DFT results

bilayer of BiTeBr (Te-Bi-Br from the bottom) on BiTeBr (Br-Bi-Te from the bottom) in AcB CbA stacking, site letters run upward through the stack, cations lowercase and anions uppercase; rev-vdW-DF2 (remark: not checked against measurements); calculated energy gap: 1.26 eV
oxidation of the Si-H bond of Si(OSiH3)2(SiH3)-H by H2SO5 in aqueous solution, Si(OSiH3)2(SiH3)-H modelling native SiOx on Si, 3 more H2O in the explicit shell, preassociated etchant at 1 mol/L, alternative to the lowest route, oxidation in one elementary step; PBE0-D3(BJ)/SMD//B3LYP-D4 (remark: this method missed its lab check); maximum Gibbs energy rise from the reactants or any minimum to a later transition state at 25 °C: 116.7 kJ mol⁻¹
initially clean amorphous Al2O3 after adsorption of 7.2 HCl/nm², in-plane supercell area: 1.11 nm2; r2SCAN+rVV10 (remark: a rebuilt layer, which a real surface needn't reach; one patch of a glass that a learned potential made); modification-induced vacuum level shift, measured against the potential deep inside the slab: 1.02 eV
O interstitial near the amorphous HfO2/amorphous In3GaZn2O8 interface, within amorphous In3GaZn2O8, 5.4 Å off interface 2, attached to 2 O in charge state q = +2, to 2 In and 1 Zn in charge state q = -2, electron chemical potential at the VBM of a-In3GaZn2O8, O2 molecules as reference; HSE06 hybrid DFT (remark: one site in one model; includes a wider rearrangement of the stack; the defect moves or rebonds away from this site; not converged with the cell's size; its depth differs with its charge; not checked against measurements); formation energy for a defect charge of -1: 2.81 eV; formation energy for a defect charge of -2: 3.74 eV
the reactant complex of the gas-phase ligand exchange Ni(acac)2 + SiH2I2 → Ni(acac)I + SiH2IOC(CH3)(CHC(CH3)(O)), triplet; acac: acetylacetonate; PBE0-D3(BJ)//ωB97X-D3(BJ) (ωB97X-V for some structures) (remark: not checked against measurements; a ground state's spin is unsure); enthalpy change from the free reactants at 298 K: -32.4 kJ mol⁻¹
cubic SrTiO3 (Pm-3m), vanadium (V, which isn't a vacancy) on Ti's site; DD-RSH-CAM (remark: a charge may not be stable; less sure for a partly filled d or f shell; this method missed its lab check); (0/−1) CTL above the VBM: 2.43 eV; (0/−1) CTL below the CBM: 1.84 eV
AlAs (F-43m), recoiling As atom, bonded to 4 Al, 144-atom cell at 0 K, kicked about 3° off [110], 33° from pointing at a bonded neighbour, on a line that passes 0.2 Å from the As atom 4.0 Å ahead, one trajectory after a recoil of 32.6 eV; r2SCAN molecular dynamics; PKA kinetic energy at t = 678.64 fs: 0.28 eV; PKA kinetic energy at t = 1013.89 fs: 0.42 eV
single Co adatom on the Ta_0.75Ir_0.25 top layer of Ta(110); RPBE (remark: not checked against measurements; the added element's arrangement is assumed); Ea for hopping along the fast-diffusion direction: 0.683 eV
Si dangling bond (backed by three Si) with added H near the interface of HfO2/SiO2 on Si(001), 0.7 Å from the bottom SiO2/Si(001) interface (interface 4), on the Si side; HISS (remark: one site in one model; a lower structure may be missing; the same calculation in HSE06 missed its lab check); energy change on passivation, with atoms exchanged with H2 molecules and the Fermi level at the centre of the silicon band gap (negative if energy is released): -1.11 eV
clean Ge(001)-(2×1) under −3.0% biaxial strain, neutral Ga atom on Ge's site, 1.20 nm² simulation cell; rev-vdW-DF2//r2SCAN+rVV10 (remark: r2SCAN+rVV10 missed its lab check); segregation energy from layer 9 to layer 6, negative if favorable: 0.00 eV
zinc blende GaAs, (S_As–Be_Ga) defect complex, charge 0, atom: Be with 1 S at 2.29 Å and 3 As at 2.30 Å, part of the defect; HSE06 ΔSCF on r2SCAN geometries (remark: such values missed their lab check, which had only other elements; one k-point can split like atoms by about 0.3 eV); Be 1s XPS chemical shift vs. Be on the Ga site (q = -1): 0.86 eV
Si36O75H6 model of amorphous SiO2 with a 1:6 OH-to-Si ratio, reaction Si-OH + H2S → Si-SH + H2O of one molecule with one Si-OH bond, mean of representative bonds, n = 3; PBE0-D3(BJ) on r2SCAN+rVV10 geometries (remark: the same calculation in r2SCAN+rVV10 missed its lab check on reaction energies; the glass is a bond-switching model); overall reaction energy from the separated molecule and glass to the reacted glass and gaseous by-product (negative if exothermic): 0.57 eV
pristine Mo(110) slab, band of the antisymmetric Mo-N stretch of NH bonded to three Mo (the lower in wavenumber of 2 such; one mode per cell) at the reacting site after the step NH2* → NH* + H* (earlier: NH2 is adsorbed alone), slab model with a cell area of 1.1 nm²; DFT (PBEsol) (remark: such values missed their lab check in r2SCAN+rVV10; the product may have lower forms); harmonic frequency: 342 cm^-1
reaction CHOH* → CH* + OH* on η2-CuAl(001); non-spin-polarized r2SCAN+rVV10//rev-vdW-DF2 in VASP (remark: the same calculation in rev-vdW-DF2 missed its lab check; these minima needn't be the lowest); Ea,fwd (from the adjacent pre-TS minimum): 0.223 eV; reverse barrier from the local minimum just after the transition state: 1.498 eV
polar Pca2₁ ZrO2 with cation-site fractions of 3.12% Ge and 3.12% Sn, no applied stress, one quasirandom Zr30GeSnO64 supercell, single-domain homogeneous reversal, Pbcm-mediated, O crossing from one side of the cation planes to the other; r2SCAN+rVV10 (remark: this method missed its lab check; real films switch at far lower fields); ideal coercive field from the steepest point of the switching energy profile, forward: 14.7 MV/cm; intrinsic coercive field from the maximum slope of the switching path, backward: 14.6 MV/cm
wurtzite AlN (P6_3mc), (Y_Al–O_N) defect complex, charge 0, spin 1/2, about C1 symmetry, nucleus: N with 4 Al at 1.86 to 1.91 Å, 1.91 Å from the atom with the most spin; HSE06 hybrid DFT (remark: this charge is never the stable one); p-orbital spin population in the atom's PAW sphere: 0.032 electrons
CuCl2(001), top Cu atom (originally bonded to 4 Cl) carrying 1 SCH3 (the surface has 1 Cl fewer), in-plane supercell area: 1.67 nm2; r2SCAN+rVV10 (remark: a lower magnetic state may exist); q_Bader(Cu): 1.00 e; total ligand charge from Bader analysis: -0.18 e; outward shift of the Cu atom: 0.04 Å; shortest bond length between the Cu atom and the surface: 2.29 Å; number of surface bonds retained by the Cu atom: 4
shorted capacitor with a tetragonal PbTiO3 (001) ferroelectric layer (P4mm) on SrRuO3(001) and under SrMoO3(001), each electrode SrO-terminated at the film, 17 cation planes thick, ending in TiO2, cubic perovskite SrRuO3 and cubic perovskite SrMoO3 strained to fit the film, abrupt single-domain model, polarized away from the top interface; r2SCAN+rVV10 (remark: not checked against measurements; carriers spilled into the film in r2SCAN+rVV10, so barriers and fields reflect a pinned band edge, not the interface); fraction of the bulk out-of-plane polarization retained at the center of the film: 78 %
Ge(100)-(2×1), with one H on each dimer atom, etch step (*Ge)2Ge(OH)2 + H2O(g) + NH3(g) → (*Ge)Ge(OH)3 + *GeH + NH3(g) (H2O breaking the Ge-Ge back bond, with NH3 as the proton's relay; once the site has reacted with 1 H2O), 1.28 nm² cell; rev-vdW-DF2//r2SCAN+rVV10 (remark: r2SCAN+rVV10 missed its lab check on barriers; a barrierless path may exist; a higher saddle may lie on the way; the saddle covers only a later part of the step); ΔE‡ relative to the adsorbed reactants: 1.66 eV; saddle-point energy relative to the separated-reactant asymptote: 0.68 eV
a free-standing (100) film of 6 cation layers cut from polar orthorhombic (Pca21) Hf0.5Zr0.5O2, polar axis c, Hf and Zr in alternate planes, 1×2 cell, bare, doped with 2 In for Hf and 1 O vacancy per 51 Å² cell, dopants in the second cation layer at the face with the lower vacuum level before doping; one-shot HSE06 on r2SCAN+rVV10 orbitals and geometries (remark: not checked against measurements); ΔE_sol per In, C-type In2O3 → m-HfO2: 0.672 eV per In
Si(100)-(2×1), with one H on each dimer atom, after adding 5.1 HF per nm², one impact of a neutral 25 eV Ar atom, incident along the surface normal, on a trajectory passing 1.55 Å from the F atom 0.4 Å above the top and 1.44 Å from the Si atom 0.5 Å below the top, substrate at 0 K, at the moment of maximum force on the projectile; r2SCAN+rVV10 on r2SCAN geometries (remark: not checked against measurements; one trajectory, not a mean); potential energy with respect to the substrate at rest and the projectile at infinite separation: 4.12 eV
amorphous Ga-Zn mixed oxide with a molar Ga-to-Zn ratio of 1:1, Zn atom (bonded to 4 O at 1.96 to 2.07 Å), defect-free, melt-quenched sample 4; LAK on r2SCAN geometries (remark: such values missed their lab check; a learned potential made the glass); nuclear quadrupole coupling constant C_Q of ⁶⁷Zn: 21.6 MHz
4H-SiC (P63mc), Ge on Si's site next to Ti on Si's site, on the hexagonal site of Si and the quasi-cubic site of Si, net spin 0 μB at charge 0 and 1 μB at charge -1; DD-r2SCAN (remark: the pair isn't bound at some charges; such values missed their lab check); E_rel (q = 0, from the q = -1 geometry): 0.41 eV; Huang-Rhys parameter for charge state 0, from the relaxed geometry of charge state -1: 6.1; ħΩ (charge 0, 0/-1 configuration coordinate): 59 meV; E_rel (q = -1, from the q = 0 geometry): 0.38 eV; Huang-Rhys parameter for charge state -1, from the relaxed geometry of charge state 0: 6.0; ħΩ (charge -1, 0/-1 configuration coordinate): 56 meV
cubic Sc2O3, Zr–vacancy pair moving on the Sc sublattice, path: the lowest for long-range travel, charge -2; r2SCAN meta-GGA (remark: a rival form or path lies close; not checked against measurements); volume of migration, defined as +∂Em/∂p: -4.4 Å^3; biaxial strain sensitivity of the activation energy for migration, (001) plane, tension positive, signed minimum over orientations: -95 meV/%; dE_m/dε for in-plane biaxial strain, (001) plane (ε > 0 in tension, max. over orientations): 183 meV/%; lowest (signed) strain coefficient of the migration energy among orientations, under uniaxial tension along [110]: -86 meV/%; highest change in migration barrier per unit tensile strain over all orientations, uniaxial stress along [110]: 142 meV/%